Computed values

Formula & Space group & System & Method & Remark & Formation energy from the elements [eV atom⁻¹] \\
\hline
ZrNbGaC & P3m1, No. 156 & - & vdW-DF-cx & doubtful: it includes the strain energy of another functional's geometry & -0.74 \\
Ca6Tl2O & Fm-3m, No. 225 & - & r2SCAN & - & -0.96 \\
ordered Hf0.75Ti0.25S2 & R-3m, No. 166 & - & rev-vdW-DF2 & - & -1.64 \\
Ba4SiF4 & C2/m, No. 12 & - & r2SCAN & doubtful: it includes the strain energy of another functional's geometry & -2.74 \\
Al3P2As & C2/c, No. 15 & - & HSE06 & doubtful: it includes the strain energy of another functional's geometry & -0.33 \\
ordered PbS0.5Se0.5 & P4/mmm, No. 123 & - & PET-OMat-S (machine-learned potential) & - & -0.55 \\
Cr2B3 & Cmcm, No. 63 & - & optB86b-vdW & - & -0.42 \\
Ti3VC2N2 & R-3m, No. 166 & - & RPA@r2SCAN & - & -1.25 \\
Si2SO3 & C2, No. 5 & C2-type order, 38% pairs of dissimilar atoms & RPA@r2SCAN & - & -2.46 \\
V2Mn3CoSn2 & R3m & - & MACE-MPA-0 (machine-learned potential) & - & -0.05 \\
Sc2MnRu3 & P-3m1, No. 164 & - & PBEsol & - & -0.26 \\
IrSnTe4 & P2/m, No. 10 & - & LDA & doubtful: it includes the strain energy of another functional's geometry & -0.24 \\
ordered Cd0.75Zn0.25Te & C2/m, No. 12 & - & SG4 & doubtful: it includes the strain energy of another functional's geometry & -0.20 \\
Pd4NiAuIn6 & I4/mmm, No. 139 & - & AM05 & doubtful: it includes the strain energy of another functional's geometry & -0.38 \\
TiAu3 & Pm-3m, No. 221 & - & mBEEF & - & -0.28 \\
K2TiWN4 & I-4, No. 82 & - & r2SCAN+SOC & - & -0.98 \\
Hf5SnSi2 & I4/mcm, No. 140 & - & HSE06 & doubtful: it includes the strain energy of another functional's geometry & -0.68 \\
WCo2Cu & I4/mmm, No. 139 & - & PBEsol & - & 0.02 \\
TiPtSe2Te2 & P3m1, No. 156 & - & r2SCAN+D3(BJ) & - & -0.72 \\
Y3FeSn & Pm-3m, No. 221 & - & PBEsol & - & -0.20 \\
Sc3Cu2Li & P4/mmm, No. 123 & - & PET-OMAD-S (machine-learned potential) & - & -0.12 \\
Ni3Zn3Ga2 & Pmmm, No. 47 & - & r2SCAN & - & -0.22 \\
CsInBiH & P3m1 & - & MS-PBEl & - & -0.25 \\
ZnTiN2 & I-42d, No. 122 & - & r2SCAN & - & -1.09 \\